Calculated properties

When a neutral Cr-site vacancy (V_Cr) in CrCuAl₂ (P4/mmm, #123) (supercell of 32 atoms) is calculated with hybrid DFT (HSE06), the D(E) averaged from about 0.4 eV below to about 0.4 eV above E_F is 0.278 states/eV per atom, the near-E_F spin polarization is 4.30 %, the net spin magnetization integrated over the cell is 20.29 Bohr magnetons and the largest on-site spin moment is 3.416 Bohr magnetons.

We ran PET-OMat-S+D3(BJ) (machine-learned potential) on a neutral Mg-on-Cd antisite (site 2 of 5) in Mg3Cd5S8 (R3m) (48-atom cell, from the pure elements) and found that its defect formation energy is -1.6 eV.

When a neutral La-site vacancy (V_La) in La₂Sc₂Bi₂P (I4/mmm, #139) (pure-element reservoirs, 35-atom supercell) is calculated with r²SCAN+SOC (remark: doubtful: it includes the strain energy of another functional's geometry), the defect formation energy is 1.8 eV.

When the (110) surface of CsIF (I4/mmm) (9.3 Å film) is calculated with DFT (r2SCAN), the E_vac − E_VBM is 5.5 eV.

When HfNb₂C₃ (P3̄m1, #164) is calculated with r²SCAN+SOC, the D(E) averaged from about 0.4 eV below to about 0.4 eV above E_F is 0.288 states/eV per atom.

When a (010) film of AuSn4 (about 12 Å thick, with Sb for the outermost Sn) is calculated with HISS (remark: doubtful), the D(E) averaged from about 0.2 eV below to about 0.2 eV above E_F is 0.539 states/eV per atom.

When a two-dimensional structure of InGaSTe is calculated with HISS (remark: doubtful), the E_vac − E_VBM is 6.7 eV.

We ran DFT (r2SCAN) on a neutral Hf-site vacancy (V_Hf) in HfRu₂In (P4/mmm, #123) (pure-element reservoirs, 32-atom supercell) and found that its defect formation energy is 5.4 eV.

We ran DFT (PBEsol) on Fr₃CuAg₂Sb₂ (C2/m, #12) and found that its m_h* (harmonic average over directions) is 0.630 mₑ, its Voigt–Reuss–Hill shear modulus is 6.21 GPa, its VRH Young's modulus is 16.73 GPa, its maximum zone-centre vibrational frequency of the computational cell is 236.9 1/cm, its Voigt-Reuss-Hill Poisson ratio ν_VRH is 0.347 and its polycrystalline longitudinal sound velocity is 1.968 km s⁻¹.

When Ca-site Hf (Hf_Ca) in CaLa₅ (P4/mmm, #123) (1-in-4 replacement) is calculated with hybrid DFT (HSE06), the D(E) averaged from about 0.4 eV below to about 0.4 eV above E_F is 1.211 states/eV per atom.

We ran hybrid DFT (HSE06) on Ta₄NbC₅ (I4/m, #87) and found that its D(E) averaged from about 0.2 eV below to about 0.2 eV above E_F is 0.268 states/eV per atom.

When the (110) surface of NbVRu2 (P4/mmm) (8.2 Å film) is calculated with hybrid DFT (HSE06), the D(E) averaged from about 0.2 eV below to about 0.2 eV above E_F is 0.635 states/eV per atom.

When a (110) slab of Y₄ZnAl₃ (P4/mmm, #123) (film 12.4 angstroms in thickness) is calculated with TM, the D(E) averaged from about 0.2 eV below to about 0.2 eV above E_F is 0.627 states/eV per atom.

We ran MACE-MPA-0 (machine-learned potential) on a (001) slab of YCoAl₂ (Cmcm, #63) (film 3.5 angstroms in thickness) and found that its surface energy is 1.5 J/m2.

We ran PET-OMat-S (machine-learned potential) on Pd-site Pt (Pt_Pd) (next to 8 Ag and 4 Pd) in Pd₄Ag₅ (C2/m, #12) (1-in-16 replacement) and found that its ΔE_sub is 0.2 eV.

When a (110) thin film of WIr₃Co₂ (≈8-Å-thick layer with the outermost Co substituted by Ru, indices in the ordered crystal's lattice basis) is calculated with hybrid DFT (HSE06), the D(E) averaged from about 0.2 eV below to about 0.2 eV above E_F is 0.534 states/eV per atom, the near-E_F spin polarization is 2.62 % and the largest on-site spin moment is 2.142 Bohr magnetons.

When Cu-site Cr (Cr_Cu) in alpha-CuI₂O₆ (1-in-4 replacement) is calculated with DFT (PBEsol), the calculated widest gap in the density of states around E_F is 0.761 eV and the calculated gap between the highest occupied and lowest unoccupied levels is 0.000 eV.

When a (110) slab of In₃As₂Sb (Cmc2₁, #36) (film 13.0 angstroms in thickness) is calculated with r²SCAN+D3(BJ), the E_vac − E_VBM is 5.0 eV.

We ran DFT (r2SCAN) on a (001) slab of Ba₂PdO₃ (Immm, #71) (film 13.2 angstroms in thickness) and found that its surface energy is 0.5 J/m2.

We ran DFT (r2SCAN) on InGaAl4P6 (P1) and found that its m_h* (harmonic average over directions) is 0.326 mₑ, its Voigt–Reuss–Hill shear modulus is 49.45 GPa, its VRH Young's modulus is 124.6 GPa, its mixing energy relative to InAl₂P₃ and GaAl₂P₃ in the Cc structure is 5.221 meV per atom, its Voigt-Reuss-Hill Poisson ratio ν_VRH is 0.260 and its estimated Vickers hardness (empirical correlation) is 7.467 GPa.

We ran r²SCAN+rVV10 on a (010) slab of Mg₂ZrO₄ (C2/m, #12) (film 6.6 angstroms in thickness) and found that its surface energy is 1.5 J/m2.

When Se-site S (S_Se) (site 5 of 7) in Y₄ScSe₇ (Cm, #8) (1-in-21 replacement) is calculated with r²SCAN+SOC (remark: doubtful: it includes the strain energy of another functional's geometry), the ΔE_sub is -0.4 eV.

When a (110) slab of V₄W₃Mn (P4/mmm, #123) (film 4.2 angstroms in thickness) is calculated with r²SCAN+rVV10, the WF is 4.8 eV.

When Ag₅Pb₂O₆ (P3̄1m, #162) is calculated with revTPSS, the D(E) averaged from about 0.4 eV below to about 0.4 eV above E_F is 0.109 states/eV per atom.